Computed values

TaMo3Se6Te2 (P1), neutral Mo interstitial, 24-atom cell, from the pure elements | rVV10 (remark: doubtful: the cells may differ in a second way, such as a distortion that only some of them made, so their differences needn't come from the stated change) | ΔE$_f$: 1.85 eV
Cs$_3$PS$_3$ (R3m, no. 160), neutral missing S atom, 28-atom cell, from the pure elements | r2SCAN+rVV10 | ΔE$_f$: 2.64 eV
Ti6Cr2C3N5 (P1), neutral C vacancy (site 1 of 3), 32-atom cell, from the pure elements | HSE06 (remark: doubtful: it includes the strain energy of another functional's geometry) | ΔE$_f$: 1.13 eV
Sr$_2$LaCoMnO$_7$ (I4mm, no. 107), neutral missing O atom (next to 1 Co), 48-atom cell, from the pure elements | HSE06 (remark: doubtful: it includes the strain energy of another functional's geometry) | ΔE$_f$: 2.93 eV
MgRh$_6$SiAs$_3$ (P$\bar{6}$m2, no. 187), neutral missing As atom, 33-atom cell, from the pure elements | PET-MAD-S 1.6 (machine-learned potential) | ΔE$_f$: 2.66 eV
Y4Sc3InN8 (P2/m), neutral Sc vacancy (site 1 of 2), 32-atom cell, from the pure elements | BEEF-vdW (remark: doubtful: it includes the strain energy of another functional's geometry) | ΔE$_f$: 9.20 eV
MgY$_2$HfO$_6$ (R3, no. 146), neutral Hf interstitial, 40-atom cell, from the pure elements | r2SCAN+D3(BJ)-ATM (remark: doubtful: it includes the strain energy of another functional's geometry) | ΔE$_f$: 6.26 eV
SnClBr (Pnma, no. 62), neutral interstitial H, 24-atom cell, from the pure elements | HSE06 (remark: doubtful: it includes the strain energy of another functional's geometry) | ΔE$_f$: 2.66 eV
Ca$_2$HfIr$_3$ (P6$_3$/mmc, no. 194), neutral missing Hf atom, 36-atom cell, from the pure elements | vdW-DF-cx (remark: doubtful: it includes the strain energy of another functional's geometry) | ΔE$_f$: 4.25 eV
ordered In$_{0.25}$Al$_{0.75}$N (P2$_1$, no. 4), neutral In on the Al site (site 1 of 3), 32-atom cell, from the pure elements | MACE-MPA-0 (machine-learned potential) | ΔE$_f$: 3.19 eV
KBO$_2$ (R$\bar{3}$c, no. 167), neutral missing O atom (6-fold site), 48-atom cell, from the pure elements | SevenNet-l3i5 (machine-learned potential) | ΔE$_f$: 5.84 eV
CaMg$_2$Cu$_2$ (C2/m, no. 12), neutral interstitial B, 45-atom cell, from the pure elements | HSE06 (remark: doubtful: it includes the strain energy of another functional's geometry) | ΔE$_f$: 1.62 eV
ScCuSnS3 (Cmc21), neutral S vacancy (next to 1 Cu, 2 Sc and 1 Sn), 36-atom cell, from the pure elements | HSE06 (remark: doubtful: it includes the strain energy of another functional's geometry) | ΔE$_f$: 3.02 eV
A15 Ta$_3$Pt, neutral missing Pt atom, 32-atom cell, Ta-rich | SevenNet-l3i5 (machine-learned potential) | ΔE$_f$: 2.86 eV
Mn3Ga2Al (Cmmm), neutral Mn vacancy (next to 2 Al, 6 Ga and 4 Mn), 36-atom cell, from the pure elements | r2SCAN | ΔE$_f$: 1.02 eV
ScTiNi4Ga2 (P-6m2), neutral Sc vacancy, 32-atom cell, from the pure elements | MACE-MPA-0 (machine-learned potential) | ΔE$_f$: 3.74 eV
HfNbPtS6 (P3m1), neutral Pt-on-S antisite (site 6 of 6), 36-atom cell, from the pure elements | rVV10 | ΔE$_f$: 2.11 eV
PdAu (Pmma, no. 51), neutral Pd on the Au site, 32-atom cell, Au-rich | PET-OMAD-S (machine-learned potential) | ΔE$_f$: 0.37 eV
In5NP4 (I-4), neutral In-on-P antisite, 30-atom cell, from the pure elements | PET-OMat-S (machine-learned potential) | ΔE$_f$: 2.36 eV
ScPt5P (P4/mmm), neutral Pt-on-Sc antisite, 28-atom cell, from the pure elements | r2SCAN+SOC (remark: doubtful: it includes the strain energy of another functional's geometry) | ΔE$_f$: 5.34 eV
Ca$_2$Pt$_4$GaSn$_3$ (P$\bar{4}$m2, no. 115), neutral interstitial H, 30-atom cell, from the pure elements | OFR2 (remark: doubtful: it includes the strain energy of another functional's geometry) | ΔE$_f$: 0.02 eV
Au$_2$Cu$_2$Sn (P4/mbm, no. 127), neutral missing Au atom, 30-atom cell, from the pure elements | PBEsol (remark: doubtful) | ΔE$_f$: 0.95 eV
Zr$_2$PtGa$_3$ (P6$_3$/mmc, no. 194), neutral Zr on the Pt site, 36-atom cell, from the pure elements | HSE06 (remark: doubtful: it includes the strain energy of another functional's geometry) | ΔE$_f$: 2.44 eV
GaAlNP (Pmn2$_1$, no. 31), neutral N interstitial, 32-atom cell, from the pure elements | PBEsol | ΔE$_f$: 0.66 eV